DFT results

Calculations on ordered Ge<sub>0.625</sub>Si<sub>0.375</sub> (space group Cm, no. 8) (-3% biaxial strain in the (001) plane) with PET-OMAD-S (machine-learned potential) yield a strain energy of 19.40 meV per atom and a ⟨σ<sub>∥</sub>⟩ (tension positive) of -4.945 GPa. With r2SCAN, we obtain for ordered Mg<sub>0.5</sub>Zn<sub>0.5</sub>Se (space group P3m1, no. 156) a harmonic average of the effective mass of holes over crystal directions of 0.411 m_0. With PBE, we obtain for TiSi<sub>2</sub>O<sub>6</sub> (space group C222, no. 21) an a of 5.200 Å, a cell length b of 9.513 Å, a c of 5.874 Å, a D<sub>calc</sub> of 2.286 g/cm³, a mean distance to the closest neighbouring atom of 1.658 Å and a shortest Ti nearest-neighbour distance of 1.815 Å. Calculations on La<sub>2</sub>TiScO<sub>6</sub> (space group P4/mmm, no. 123) with MACE-MPA-0 (machine-learned potential) yield a lowest optical phonon frequency at Γ (imaginary shown as negative) of -113.9 cm^-1. With r2SCAN, we obtain for NiAuSn<sub>2</sub> (space group P-3m1, no. 164) a mean atomic volume of 20 Å³ per atom. With r2SCAN, we obtain for Zr<sub>3</sub>N<sub>2</sub>O<sub>3</sub> (space group Cmc2<sub>1</sub>, no. 36) an electron band mass of 1.33 m_0. Calculations on TiFe<sub>3</sub> (space group P4/mmm, no. 123) with PBE (remark: doubtful) yield a density of states within about 0.2 eV of the Fermi energy of 0.648 states/eV per atom, a Fermi-surface average of v<sub>F</sub> of 3.367 10⁵ m/s, a spin polarization around the Fermi energy of -1.37 % and a largest on-site spin moment of 2.415 Bohr magnetons. With HSE06, we obtain for a sheet of CoMoS2Se2 a net magnetic moment μ of 0.2 μB/atom. Calculations on PtNi<sub>5</sub>Al<sub>2</sub> (space group R-3m, no. 166) with PBE yield a mean atomic volume of 12 Å³ per atom. Calculations on WRu<sub>3</sub>O<sub>8</sub> (space group C2/m, no. 12) (-3% biaxial strain in the (010) plane) with PBEsol yield a longest O bond length in the first coordination shell of 2.045 Å and a relative change in the (010) interplanar spacing of 6.287 %. Calculations on InAlSeTe (space group P3m1, no. 156) (+0.8% biaxial strain in the (0001) plane) with rev-vdW-DF2 yield an a of 4.088 Å, a c of 17.04 Å, a D<sub>calc</sub> of 4.692 g/cm³, a mean distance to the closest neighbouring atom of 2.669 Å, a shortest Se nearest-neighbour distance of 2.571 Å and a longest Se bond length in the first coordination shell of 2.685 Å. With PET-MAD-S 1.6 (machine-learned potential), we obtain for PdCu2O4 (space group I41/a) a bulk modulus B of 140 GPa.